| crystal | symmetry | system | theory | remark | mean electron effective mass [m_e] |
|---|---|---|---|---|---|
| monoclinic Rb₂LaInO₄ | P2/m | - | vdW-DF-cx | - | 0.32 |
| monoclinic Cd₃Zn₄SSe₆ | Cm | - | r2SCAN | - | 0.12 |
| cubic Na₃TeF | Pm3̄m | +0.5% biaxial strain in the (001) plane | LDA | - | 0.22 |
| rhombohedral BaGa₂P₂O₇ | R32 | on the lattice of BaGa2B2O7 | PBEsol | doubtful: a control may not isolate what it is meant to, or may not be quite as described | 2.51 |
| monoclinic C₇H₆P₂ | P2₁ | - | GLLB-SC | doubtful | 3.50 |
| rhombohedral ScAsO₃ | R3m | - | PBEsol | - | 1.08 |
| tetragonal KAlSiO₄ | I4̄ | -1.5% biaxial strain in the (001) plane | r2SCAN | - | 0.51 |
| tetragonal Li₂RaTiSe₄ | I4̄2m | - | r2SCAN | - | 2.42 |